Computed values

AcRhAsO (space group P4/nmm) | r²SCAN | K0: 95 GPa
TlIn3As2P2 (space group Cmm2) | r²SCAN | K0: 59 GPa
LuCuZn2O4 (space group P-3m1, No. 164) | r²SCAN | K0: 140 GPa
VAl4 (space group C2/m, No. 12) | r²SCAN | K0: 120 GPa
SrIr2SiAs (space group P4/mmm, No. 123) | r²SCAN | K0: 100 GPa
ScZrRu2 (space group Fm-3m) | r²SCAN | K0: 177 GPa
Cd2(C4H3O2N2)2(C2O4)·2H2O (space group P21/c, No. 14) | r2SCAN+rVV10 | K0: 30 GPa
Zr4Mn3Fe2Ni2Ru (space group Amm2, No. 38) | r²SCAN | K0: 123 GPa
CoSi4 (space group P4/mmm, No. 123) | r²SCAN | K0: 153 GPa
Y3Ir3Sn (space group Cmcm, No. 63) | r²SCAN | K0: 121 GPa
CaCdSe2 (space group R-3m) | r2SCAN+rVV10 | K0: 63 GPa
InP6N11 (space group C2/m) | r2SCAN+rVV10 | K0: 211 GPa
Zr3N2S2 (space group R-3m, No. 166) | r2SCAN+D4 | K0: 73 GPa
TlGaO2 (space group Ima2, No. 46) | r²SCAN | K0: 74 GPa
Ni2V4MoO15 (space group C2/m, No. 12) | r2SCAN+U+rVV10 | K0: 82 GPa
Nb12Al4SiC6P (space group P-6) | r²SCAN | K0: 193 GPa
Ta (space group Im-3m) | r²SCAN | K0: 204 GPa [observed: bulk modulus = 193 GPa]
CoPt7 (space group Fm-3m, No. 225) | r²SCAN | K0: 257 GPa
Mo3Fe3SiP2 (space group P-62m, No. 189) | r²SCAN | K0: 220 GPa
Mg4NiV3P16O48 (space group P-1) | r2SCAN+U | K0: 68 GPa
ScMn6Sn6 (space group P6/mmm) | r²SCAN | K0: 65 GPa
BiMgSbO6 (space group P42nm, No. 102) | r²SCAN | K0: 162 GPa
Li6MgO4 (space group Cmcm, No. 63) | r²SCAN | K0: 87 GPa
V5W4S (space group Cmcm, No. 63) | r²SCAN | K0: 241 GPa
Ca2Sc3RuSn2 (space group P4/mmm) | r²SCAN | K0: 58 GPa
Fe4AlB6 (space group Cmmm, No. 65) | r²SCAN | K0: 180 GPa
CuVMoO5(TeO3) (space group P21/c) | r²SCAN | K0: 29 GPa
CdRh2S4 (space group Fd-3m, No. 227) | r2SCAN+rVV10 | K0: 114 GPa
PbI2 (space group Cccm) | r2SCAN+rVV10 | K0: 14 GPa [observed: PbI2 (CdI2 type, P-3m1): bulk modulus = 14.71 GPa (298 K, isothermal, Hill average from single-crystal constants, Brillouin scattering)]
K2CuSiO4 (space group Pca21, No. 29) | r²SCAN | K0: 67 GPa
Ti7C6 (space group R-3, No. 148) | r²SCAN | K0: 220 GPa
Hf2Ga (space group P63/mmc, No. 194) | r²SCAN | K0: 123 GPa